the aqueous cleavage of the Ge-H bond of GeH(GeH3)2-H (a cluster model of germanium) by HO2⁻ (keeping its O-O bond) (3 further explicit waters, etchant at 1 mol/L, direct path with no adduct) was studied in r2SCAN-D4/SMD//B3LYP-D4 (remark: this method missed its lab check; the change with temperature is unreliable; ωB97M-V's barriers for Ge and SiGe are far above those from measured etch rates), where its log10(k_Eyring/s⁻¹) per bond at 80 °C with 1 mol/L etchant equals -4.2.

the aqueous cleavage of the Hf-N bond of Hf(NH2)3-NHHf(NH2)3 (a cluster model of a nitrogen-rich nitride of Hf) by F⁻ (3 additional explicit H₂O, etchant at 1 mol L⁻¹, path starting with binding of the new group at the metal center) was studied in LC-ωPBE-D3(BJ)/SMD//B3LYP-D4 (remark: this method missed its lab check; the change with temperature is unreliable; the metal has fewer neighbors than in many solids, so may react far more easily than its film; the metal may hold too few waters; ωB97M-V's barriers on metals are below measured ones; forms with a further bridge, which can be much lower, were left out), where its log10(k_Eyring/s⁻¹) per bond at 80 °C with 1 mol/L etchant equals 7.8.

Within DLPNO-CCSD(T)/CBS//B3LYP-D4 plus ωB97M-V/SMD solvation, the reaction of HBr with In(OH)2(H2O)–PH2 (model compound for InP) that cleaves the In–P linkage in aqueous solution (3 additional explicit water molecules, 1 M preassociated etchant, incoming ligand binds to the metal first) (remark: this method missed its lab check; the change with temperature is unreliable; a lower path may exist; the metal has fewer neighbors than in many solids, so may react far more easily than its film; the metal may hold too few waters; ωB97M-V's barriers on metals are below measured ones) is found to have a log10(k_Eyring/s⁻¹) per bond at 80 °C with 1 mol/L pre-associated etchant of -5.5.

the breaking of the silicon-silicon bond in Si(SiH3)2(OH)-SiH3 (a molecular model of silicon) by liquid water (1 further explicit water, in pure water, direct path with no adduct) was studied in PBE0-D3(BJ)/SMD//B3LYP-D4 (remark: this method missed its lab check; the change with temperature is unreliable), where its log10(k_Eyring/s⁻¹) per bond at 80 °C in pure water equals -7.5 and its log10(k_Eyring/s⁻¹) per bond at 160 °C in pure water equals -5.0.